{"compound": "N dangling bond plus added F (two Si back-bonds) near the Si3N4/GaN polar-face interfaces", "system": "2.5 Å into the amorphous Si3N4 from interface 2, the N face, (000-1), of GaN against Si3N4", "method": "HISS", "remark": "one site in one model; the glass itself may hold the carrier; a lower structure may be missing; the passivant doesn't stay bonded at the defect; the defect moves or rebonds away from this site; the same calculation in HSE06 missed its lab check", "Fermi level position above the GaN VBM where the stable charge state changes between +2 and +1 [eV]": 0.96}
{"compound": "reaction HfCp(NH)Cl3* → HfCp(NH)Cl2* + Cl* on Hf/N-terminated HfN(100)", "method": "harmonic transition-state theory on r2SCAN+rVV10//rev-vdW-DF2", "remark": "the same calculation in rev-vdW-DF2 missed its lab check on barriers; the saddle has no imaginary mode on a rigid slab", "log10 k_f(200 °C) in s⁻¹": 6.1, "log10 k_f(300 °C) in s⁻¹": 7.3, "log10 k_f(400 °C) in s⁻¹": 8.1, "lg(k_rev/s⁻¹) at 300 °C, site-normalised, unit coverages": 6.6}
{"compound": "β-Ga2O3", "system": "Si_Ga-Li_Ga complex, charge 0, spin 1/2, on the Ga site with 4 O at a mean 1.84 Å and the Ga site with 4 O at a mean 1.84 Å, about C1 symmetry, nucleus: O with 2 Ga at 1.89 to 2.01 Å and 1 Li at 1.99 Å, with the most spin", "method": "r2SCAN on HSE06 geometries", "remark": "in a test radical the isotropic part was over 25% off the all-electron value", "¹⁷O isotropic hyperfine coupling constant [MHz]": -98.9, "electron–nuclear dipolar coupling constant T for ¹⁷O (A∥ = A_iso + 2T) [MHz]": -115}
{"compound": "surface reaction RuF5* + AlCl3* ⟶ AlCl3F* + RuF4* on the Al/Ru-terminated RuAl(110) slab", "method": "rev-vdW-DF2", "remark": "this method puts whole depositions too far uphill", "reaction energy with each species adsorbed separately [eV]": -1.27}
{"compound": "Si-I", "system": "V_Si-Sb_Si complex, in its lowest form at each charge", "method": "HSE06", "remark": "the spin is unsure", "algebraically smallest eigenvalue of P_ij, the elastic dipole tensor, in the +1 charge state with E_F at the valence-band edge (positive if the crystal expands) [eV]": -13.5, "intermediate principal value of the force dipole tensor (elastic dipole, positive for dilation of the crystal) in the +1 charge state, E_F at the valence band top [eV]": -4.2, "maximum eigenvalue of the elastic dipole tensor P_ij for q = +1 and E_F = E_VBM (positive = expansive) [eV]": 6.3}
{"compound": "hexagonal GaN", "system": "Na_Ga, charge -2, C3v symmetry, local vibrational mode: the 7th highest of 7, mainly a stretch of N-Na, in a phonon gap", "method": "r2SCAN", "remark": "its lab check passed, but had no case like this", "harmonic frequency [1/cm]": 496, "mode wavenumber in the harmonic approximation (one N 2.20 Å from the defect's Na labelled as ¹⁵N rather than ¹⁴N) [1/cm]": 485}
{"compound": "low-cristobalite SiO2 (101) facet terminated by single silanols at 4.9/nm²", "system": "O atom (in a molecule with no bond to the surface; bonded to C and Si; accepting an H bond from O; one of 3 alike) of intact adsorbed SiMe(OMe)3, coverage 0.61 per nm²", "method": "PBEsol ΔSCF on r2SCAN+rVV10 geometries", "remark": "not checked against measurements", "core-level O 1s binding-energy shift (relative to O bonded to C and Si in gaseous SiMe(OMe)3) [eV]": 0.75}
{"compound": "reaction HF + Ga(OH)2(NHGaCl2(H2O))(H2O) → Ga(OH)2(NH2)(H2O) + GaFCl2(H2O) in water", "system": "undissociated molecules at 1 mol/L in pure water, no explicit solvent", "method": "PBE0-D3(BJ)/SMD//B3LYP-D4", "remark": "checked against only a few measurements; the continuum hydrates HF too weakly", "ΔG_rxn at 25 °C [kJ/mol]": -27.5}
{"compound": "extra Co atom in ordinary-density amorphous SiO2 built by bond switching", "system": "charge 0, mean over cells", "method": "r2SCAN", "remark": "not checked against measurements; the glass is a bond-switching model; an electronic state is unsure", "E_m for migration 10 Å away from the lowest-energy site [eV]": 1.33}
{"compound": "Nb2N", "space_group": "P-31m", "system": "vanadium diffusing interstitially", "method": "PBEsol on r2SCAN geometries", "remark": "not checked against measurements", "activation energy for migration within the (001) plane [eV]": 0.41, "upper-bound activation energy for migration in three dimensions [eV]": 0.65, "transition-state solution energy of V, highest saddle, vs. elemental bulk V [eV]": 6.15, "relative energy of the true interstitial configuration, referenced to the most stable configuration with the atom on a host site [eV]": 0.00, "migration barrier for purely interstitial diffusion, without occupying a host lattice site [eV]": 0.41}
{"compound": "amorphous oxide of Ga and Zn in the atomic ratio 5:1", "system": "Zn atom (neighbours O at 1.91, 2.00 and 2.12 Å; H at 1.73 Å; nearest metal Ga at 3.24 Å; 1.73 Å from the defect) at an O vacancy holding one H (charge 0; as H on metal; the missing O was bonded to 2 Ga and 1 Zn; nearest metals Ga at 1.6 Å, Ga at 1.9 Å, Zn at 2.3 Å, Ga at 3.0 Å and Ga at 3.3 Å)", "method": "r2SCAN", "remark": "not checked against measurements; a learned potential made the glass; the isotropic part lacks core polarization; this form is never the stable one in HSE06", "zinc-67 isotropic hyperfine constant [MHz]": 117, "principal ⁶⁷Zn hyperfine coupling constant of smallest magnitude [MHz]": 109, "⁶⁷Zn hyperfine coupling A_yy (intermediate-magnitude principal value) [MHz]": 112, "⁶⁷Zn hyperfine principal value (largest in magnitude) [MHz]": 131}
{"compound": "amorphous indium gallium zinc oxide with an atomic ratio of In:Ga:Zn = 1:2:1", "system": "O atom (bonded to 2 Ga and 1 Zn at 1.82 to 1.96 Å), defect-free, quenched sample 8", "method": "HSE06 on r2SCAN geometries", "remark": "such values missed their lab check; a learned potential made the glass", "oxygen-17 quadrupolar coupling C_Q [MHz]": 5.90}
{"compound": "amorphous indium gallium zinc oxide with an atomic ratio of In:Ga:Zn = 1:3:6", "system": "O atom (neighbours Zn at 1.95 Å (which has 4 O), Zn at 1.99 Å (4 O), Zn at 2.01 Å (4 O), Zn at 2.11 Å (4 O)), defect-free, quenched sample 6", "method": "r2SCAN ΔSCF", "remark": "not checked against measurements; a learned potential made the glass", "oxygen 1s core-level binding energy minus its mean value in the film without defects [eV]": -0.10}
{"compound": "the gas-phase protolysis SiHCl(OCH3)2 + CH3OH → SiH(OCH3)3 + HCl", "method": "r2SCAN-D4//ωB97X-D3(BJ)", "molar reaction enthalpy Δ_rH at T = 298 K [kJ/mol]": -8.0}
{"compound": "reaction of Sn(CH3O)2Cl2 with CH3OH to form Sn(CH3O)3Cl and HCl in the gas phase", "method": "ωB97X-D3(BJ)", "entropy of activation at 298 K and 1 bar (singlet pathway, from separated reactants) [J/(mol K)]": -165.8, "ZPE contribution to ΔH‡ relative to the separated reactants on the singlet surface [kJ/mol]": -7.0}
{"compound": "amorphous oxide of Ga and Zn in the atomic ratio 1:5", "system": "O atom (neighbours Zn at 1.93 Å (which has 4 O), Zn at 1.94 Å (4 O), Zn at 1.96 Å (4 O), Zn at 2.06 Å (5 O); 3.55 Å from the defect) at an O vacancy (charge 0; the missing O was bonded to 4 Zn; nearest metals Zn at 1.5 Å, Zn at 1.6 Å, Zn at 2.3 Å, Zn at 2.4 Å and Zn at 3.6 Å), 1 eV broadening, energy scale calibrated to ZnO's measured peak", "method": "r2SCAN with a full core hole", "remark": "such values missed their lab check; a learned potential made the glass", "E_onset (O K-edge, σ = 0.25 Mb) [eV]": 531.92, "center of mass of the O K-edge XAS spectrum between 528 and 548 eV [eV]": 538.79, "X-ray absorption peak energy E_p (O K edge, 1st of 2 peaks) [eV]": 534.7, "O K-edge XAS peak position (peak 2 of 2) [eV]": 537.0}
{"compound": "pristine (111) facet of Pt", "system": "ordered monolayer of the thiol C10H5F17S (R-SH → RS* + ½ H2, R = 1H,1H,2H,2H-perfluorodecyl), 3.75 molecules per nm², 1 per cell", "method": "optB88-vdW on rev-vdW-DF2 geometries", "remark": "not checked against measurements", "ΔE_rxn per molecule (vs uncoated surface + gas, negative if favourable) [eV]": -2.50}
{"compound": "interstitial boron just below the silicon-terminated (10-12) surface of NbSi2", "system": "1.0 B atoms/nm², most stable site 2.15 to 4.3 Å deep", "method": "rev-vdW-DF2", "remark": "this method missed its lab check on pure metals", "E_abs = E(host + B) − E(host) − [E(BH3, gas) − 3/2 E(H2, gas)] [eV]": -0.74, "E_rel with respect to B_ads [eV]": 0.44}
{"compound": "amorphous oxide of In and Zn in the atomic ratio 1:1", "system": "O atom (bonded to 2 In and 2 Zn; 3.74 Å from the defect) at interstitial H (charge -1; as a hydroxyl; nearest metals In at 2.5 Å, In at 2.7 Å, In at 2.8 Å, In at 2.8 Å and In at 3.1 Å)", "method": "r2SCAN", "remark": "such values missed their lab check; a learned potential made the glass; it may ionize in a larger cell; metals trap two of the electrons, and in HSE06 such forms are almost never as stable as charge +1", "oxygen-17 quadrupolar coupling C_Q [MHz]": 2.59, "asymmetry parameter η of the electric field gradient tensor": 0.47}
{"compound": "vacancy-compensated, anion-doped Pca2₁ Hf0.5Zr0.5O2 with N on 3.12% of anion sites and 1.56% of O sites empty", "system": "(111) film at +2% biaxial strain, one quasi-random Hf16Zr16O61N2 cell, uniform polarization reversal through the tetragonal structure", "method": "HSE06 on r2SCAN+rVV10 geometries", "calculated band gap (at the transition state) [eV]": 4.79}
{"compound": "amorphous In-Ga-Zn oxide (In:Ga:Zn = 2:1:3)", "system": "In atom (bonded to 6 O; 3.97 Å from the defect) at an O vacancy (charge +2; the missing O was bonded to 2 In and 1 Zn; nearest metals Zn at 2.4 Å, Zn at 2.6 Å, In at 2.7 Å, In at 3.0 Å and In at 3.1 Å)", "method": "r2SCAN", "remark": "such values missed their lab check, which had only other elements; a learned potential made the glass", "¹¹⁵In quadrupole coupling C_Q (eQV_zz/h) [MHz]": 190, "asymmetry parameter η of the electric field gradient tensor": 0.42}
{"compound": "Ca-doped polar orthorhombic Hf0.5Zr0.5O2 (Pca2₁) with Ca on 6.25% of cation sites and charge-compensating vacancies on 3.12% of O sites", "system": "clamped to the polar phase's (111) plane at +2% biaxial strain, in its own lowest orientation, one quasi-random Hf15Zr15Ca2O62 cell", "method": "LDA", "remark": "not checked against measurements", "energy above the polar Pca2_1 film [meV per formula unit]": 0.0}
{"compound": "P on Si's site with added H near the interface of HfO2/SiO2 on Si(001)", "system": "7.2 Å into the Si from interface 1, the upper (001) face of Si against SiO2", "method": "r2SCAN", "remark": "one site in one model; a metastable level in HSE06; the passivant doesn't stay bonded at the defect; the same calculation in HSE06 missed its lab check", "E_t − E_v (+2/+1), Si [eV]": 0.16, "E_t − E_v (+1/0), Si [eV]": 0.06}
{"compound": "MoO2 adsorbate on Si-terminated Mo3Si(110) bearing 11.8 O atoms nm⁻²", "system": "1.35 nm² cell", "method": "RPBE//rev-vdW-DF2", "remark": "the same calculation in rev-vdW-DF2 missed its lab check on clean surfaces; the surface itself rearranges; the layer rearranges into a higher form than its reference, and a lower one may exist; the layer has a lower arrangement that the search missed", "E_ads (negative if bound) [eV]": -3.71, "change in adsorption energy relative to the clean surface (positive = weaker binding) [eV]": 0.96}